We ran HSE06 on CaSe2O5 [C2/c, monoclinic] and found that its lattice constant a is 8.216 Å, its lattice constant b is 11.62 Å, its lattice constant c is 6.301 Å, its density is 3.479 g/cm³, its mean distance to the nearest neighbour is 1.755 Å and its β of the conventional cell is 118.0 °.
When Ga2SrS2Se2 [Cccm, orthorhombic] is calculated with HSE06, the lattice constant a is 6.178 Å, the lattice constant b is 10.78 Å and the lattice constant c is 10.81 Å.
We ran r2SCAN on tantalum niobium vanadium nitride (TaNbVN3) [P3m1, trigonal] and found that its lattice constant a is 2.891 Å and its lattice constant c is 8.406 Å.
When bismuth incorporated on the tellurium sublattice (Bi_Te) (site 2 of 3) in Mo3WSe5Te3 [Pm, monoclinic] (1/6 substitution) is calculated with r2SCAN+D3(BJ), the lattice constant a is 5.847 Å, the lattice constant b is 3.385 Å, the lattice constant c is 13.51 Å, the mean distance from the doped site to its 3 nearest neighbours is 2.874 Å and the change in volume per atom is -0.021 %.
We ran r2SCAN on chlorine incorporated on the selenium sublattice (Cl_Se) (site 3 of 3) in Sr4SSe3 [P2/c, monoclinic] (1/12 substitution) and found that its lattice constant a is 7.586 Å, its lattice constant b is 8.770 Å, its lattice constant c is 7.590 Å, its mean distance from the doped site to its 6 nearest neighbours is 3.167 Å and its change in volume per atom is -0.962 %.
We ran HSE06 on magnesium vanadium oxide (MgVO3) [Cmcm, orthorhombic] and found that its lattice constant a is 5.257 Å, its lattice constant b is 10.08 Å and its lattice constant c is 5.217 Å.
We ran PBEsol on calcium silver gallium germanide (Ca2AgGa3Ge4) [P-4m2, tetragonal] and found that its lattice constant a is 4.500 Å and its lattice constant c is 10.08 Å.
We ran PBEsol on nickel incorporated on the cobalt sublattice (Ni_Co) (site 7 of 7) in Co-Cu compound Co7Cu3 [P3m1, trigonal] (doped with 14.3% nickel) and found that its lattice constant a is 2.466 Å, its lattice constant c is 20.27 Å, its mean distance from the doped site to its 12 nearest neighbours is 2.454 Å and its change in volume per atom is 0.209 %.
When tellurium incorporated on the bromine sublattice (Te_Br) in Sr2H2BrI [P4mm, tetragonal] (1/4 substitution) is calculated with HSE06, the lattice constant a is 4.273 Å, the lattice constant c is 8.295 Å, the mean distance from the doped site to its 8 nearest neighbours is 3.314 Å and the change in volume per atom is 2.295 %.
We ran r2SCAN on In substituting for Zn (next to 12 Zn) in TaZn7 [Fm-3m] (1 in 28) and found that its lattice constant a is 7.835 Å, its mean distance from the doped site to its 12 nearest neighbours is 2.849 Å and its change in volume per atom is 1.635 %.
We ran r2SCAN on the Ta-Ni compound TaNi3 [Fmmm, orthorhombic] and found that its lattice constant a is 5.090 Å, its lattice constant b is 5.092 Å, its lattice constant c is 7.429 Å, its density is 12.32 g/cm³, its mean distance to the nearest neighbour is 2.545 Å and its mean distance from Ta to its 12 nearest neighbours is 2.573 Å.
We ran PBEsol on the Ta-Ru-Co compound TaRuCo2 [I4/mmm, tetragonal] and found that its lattice constant a is 3.691 Å, its lattice constant c is 7.376 Å, its density is 13.22 g/cm³, its mean distance to the nearest neighbour is 2.609 Å and its shortest distance between two atoms is 2.609 Å.
When calcium arsenide (CaAs2) [Pnma, orthorhombic] is calculated with r2SCAN, the lattice constant a is 6.952 Å, the lattice constant b is 3.776 Å, the lattice constant c is 10.58 Å, the density is 4.543 g/cm³, the mean distance to the nearest neighbour is 2.698 Å and the shortest distance between two atoms is 2.507 Å.
When nickel incorporated on the cadmium sublattice (Ni_Cd) in CdCN2 [R-3m, rhombohedral] (1/8 substitution) is calculated with PBEsol, the lattice constant a is 3.475 Å, the lattice constant c is 14.39 Å, the mean distance from the doped site to its 6 nearest neighbours is 2.145 Å and the change in volume per atom is -3.614 %.
We ran PBEsol on the Ir-Co-Ni compound IrCo3Ni2 [P3m1, trigonal] and found that its lattice constant a is 2.553 Å, its lattice constant c is 12.02 Å, its density is 11.90 g/cm³, its mean distance to the nearest neighbour is 2.445 Å and its shortest distance between two atoms is 2.414 Å.
When the La-Zn-Al compound LaZnAl [Imm2, orthorhombic] is calculated with r2SCAN, the lattice constant a is 4.675 Å, the lattice constant b is 7.764 Å and the lattice constant c is 7.609 Å.